DFT results

Compound; Space group; Case; Theory; Result; experimental value
PbBiZrNbO7; P41; -; r2SCANh; static dielectric constant 60.7; -
orthorhombic InGa₂N₃; Pna2₁; -; r2SCAN+rVV10; "shear modulus 89 GPa; Young's modulus 230 GPa"; -
CsRb2VTe4; P212121; -; r2SCAN+rVV10; "density 4.34 g/cm³; energy above competing phases 12 meV/atom; cohesive energy 3.12 eV/atom"; -
orthorhombic HfSnO₄; Cmmm; temperature: 300, grain: 20; r2SCAN; "lattice thermal conductivity in its best direction at 300 K by the Boltzmann equation in r2SCAN 46.55 W/(m K); mean lattice thermal conductivity with one isotope of each element at 300 K by the Boltzmann equation in r2SCAN 33.56 W/(m K); share of the heat-carrying phonons' scattering that is by four-phonon collisions at 300 K by the Boltzmann equation in r2SCAN 4.0 %; free path beyond which half of the heat is carried at 300 K by the Boltzmann equation in r2SCAN 75.1 nm; lattice thermal conductivity along a at 300 K by the Boltzmann equation in r2SCAN 25.33 W/(m K); lattice thermal conductivity along b at 300 K by the Boltzmann equation in r2SCAN 26.92 W/(m K)"; -
trigonal GeW₁₈O₃₈; P3; -; r2SCAN+U; bulk modulus 232 GPa; -
orthorhombic B₂O₃; Imm2; temperature: 300; r2SCAN; "lattice thermal conductivity in its best direction at 300 K by the Boltzmann equation in r2SCAN 198.73 W/(m K); mean lattice thermal conductivity with one isotope of each element at 300 K by the Boltzmann equation in r2SCAN 145.82 W/(m K); share of the heat-carrying phonons' scattering that is by four-phonon collisions at 300 K by the Boltzmann equation in r2SCAN 1.2 %; free path beyond which half of the heat is carried at 300 K by the Boltzmann equation in r2SCAN 100.7 nm; lattice thermal conductivity along a at 300 K by the Boltzmann equation in r2SCAN 198.73 W/(m K); lattice thermal conductivity along b at 300 K by the Boltzmann equation in r2SCAN 121.82 W/(m K)"; B2O3 (amorphous): thermal conductivity = 0.58 W/(m K) (300 K)
trigonal GeRe₂O₆; P3̄1m; -; r2SCAN; magnetic moment 0.00 μB per atom; -
Y2NbN3; P63/mmc; -; r2SCAN; volume 12.9 Å³ per atom; -
trigonal Co₂Ni₂ZnSi₅; P3̄m1; -; PBEsol; "density 6.11 g/cm³; energy above competing phases 66 meV/atom; states at Fermi level 0.25 per eV per atom"; -
rhombohedral K₃C₄S; R3̄m; -; r2SCAN+rVV10; bulk modulus 36 GPa; -
orthorhombic CsGaSb₂; Pna2₁; wavelength: 670, thickness: 2000, diameter: 20, bias: 3, gap: HSE06, bands: semilocal; HSE06, with r2SCAN's spin-orbit correction; calculated band gap in the photodiode 1.70 eV; -
cubic Ni₃CoO₄; Pm3̄m; -; r2SCAN+U; "shear modulus 100 GPa; Young's modulus 260 GPa"; -
triclinic ordered ZnZr₀.₉₃₇₅Ti₀.₀₆₂₅N₂; P1; -; r2SCAN; magnetic moment 0.00 μB per atom; -
monoclinic K₅Re(CN)₆; C2/m; -; r2SCAN+rVV10; "shear modulus 16 GPa; Young's modulus 42 GPa"; -
monoclinic Al₄GeO₈; C2/m; -; r2SCAN; magnetic moment 0.00 μB per atom; -
orthorhombic Fe₂Pt₃; Fdd2; (131) surface; r2SCAN; surface energy 1.79 J/m²; -